Simulation summary

Q: What does DFT-HSE06 give for a substitutional phosphorus impurity at the oxygen site (P$_{O}$) in O-Al glass (40 at.% Al, balance O) (site-to-site average) (remark: this method failed its lab check; a learned potential made the glass)?
A: The U_eff (q = 0) is 0.26 eV.

Q: What does r2SCAN+rVV10 give for amorphous Sb26Ge12S49Se13 (remark: a learned potential made the glass; this method failed its lab check; its conductivities tend to be low)?
A: The Allen-Feldman thermal conductivity at 600 K is 0.173 W/m·K.

Task: estimate the r2SCAN+rVV10 result for Si$_{0.78}$Zr$_{0.22}$O$_{x}$ glass (remark: a learned potential made the glass).
Answer: c$_{v}$ (harmonic, 500 K) 0.813 kJ/(kg K) and c$_{v}$ (harmonic, 600 K) 0.862 kJ/(kg K)

Q: What does r2SCAN+rVV10 give for Sn$_{0.5}$In$_{0.25}$Zn$_{0.25}$O$_{x}$ glass (remark: a learned potential made the glass)?
A: The mass density ρ$_{m}$ is 6.43 g cm⁻³.

Task: estimate the r2SCAN+rVV10 result for amorphous C80B15Si5 at 2.049 g/cm³ (remark: a learned potential made the glass).
Answer: c$_{v}$ (harmonic, 100 K) 0.171 kJ/(kg K), c$_{v}$ (harmonic, 150 K) 0.337 kJ/(kg K), c$_{v}$ (harmonic, 200 K) 0.512 kJ/(kg K), c$_{v}$ (harmonic, 250 K) 0.681 kJ/(kg K), c$_{v}$ (harmonic, 300 K) 0.837 kJ/(kg K) and c$_{v}$ (harmonic, 400 K) 1.10 kJ/(kg K)

Task: estimate the r2SCAN with HSE06's shift result for In$_{0.55}$Ga$_{0.17}$Zn$_{0.17}$Si$_{0.11}$O$_{1.47}$ glass (remark: a learned potential made the glass).
Answer: n at 633 nm 1.994

Task: estimate the r2SCAN+rVV10 result for amorphous tin aluminum indium oxide (Al/(Sn+Al+In) = 0.4, In/(Sn+Al+In) = 0.11) (remark: a learned potential made the glass).
Answer: average Al Born effective charge Z* 2.91 e, average In Born effective charge Z* 3.34 e, average O Born effective charge Z* -2.01 e and average Sn Born effective charge Z* 4.05 e

Q: What does DFT-HSE06 give for a substitutional tellurium impurity at the silicon site (Te$_{Si}$) in O-Si glass (33.3 at.% Si, balance O) (site-to-site average) (remark: this method missed its lab check; a learned potential made the glass; HSE06 spreads holes too much in silica)?
A: The E$_{t}$ − E$_{V}$, vertical transition +2 → +1 is 2.75 eV, the energy separation from the vertical +2 → +1 level up to the conduction band edge is 4.74 eV, the E$_{t}$ − E$_{V}$, vertical transition +1 → 0 is 2.58 eV, the energy separation from the vertical +1 → 0 level up to the conduction band edge is 4.91 eV, the E$_{t}$ − E$_{V}$, vertical transition 0 → +1 is 0.09 eV and the energy separation from the vertical 0 → +1 level up to the conduction band edge is 7.41 eV.

Q: What does DFT-HSE06 give for a substitutional manganese impurity at the silicon site (Mn$_{Si}$) in SiN glass (atomic ratio Si:N = 42.9:57.1) (site-to-site average) (remark: this method missed its lab check in oxides; a learned potential made the glass)?
A: The E$_{t}$ − E$_{V}$, vertical transition -1 → -2 is 3.37 eV, the energy separation from the vertical -1 → -2 level up to the conduction band edge is 0.84 eV, the E$_{t}$ − E$_{V}$, vertical transition -2 → -1 is 1.52 eV and the energy separation from the vertical -2 → -1 level up to the conduction band edge is 2.69 eV.

Task: estimate the r2SCAN+rVV10 result for hafnium aluminum zirconium oxynitride glass (Al/(Hf+Al+Zr) = 0.29, Zr/(Hf+Al+Zr) = 0.22, N/(N+O) = 0.45) (remark: a learned potential made the glass).
Answer: c$_{v}$ (harmonic, 100 K) 0.129 kJ/(kg K), c$_{v}$ (harmonic, 150 K) 0.197 kJ/(kg K), c$_{v}$ (harmonic, 200 K) 0.253 kJ/(kg K), c$_{v}$ (harmonic, 250 K) 0.296 kJ/(kg K), c$_{v}$ (harmonic, 300 K) 0.329 kJ/(kg K) and c$_{v}$ (harmonic, 400 K) 0.372 kJ/(kg K)

Q: What does DFT-r2SCAN give for amorphous Si68Ge17Al15 oxide (remark: a learned potential made the glass)?
A: The low-frequency dielectric constant is 4.295.

Task: estimate the DFT-HSE06 result for Si$_{0.8}$La$_{0.08}$Mg$_{0.06}$Ti$_{0.06}$O$_{1.9}$ glass (remark: a learned potential made the glass).
Answer: calculated band gap E$_{g}$ including band-tail states 4.710 eV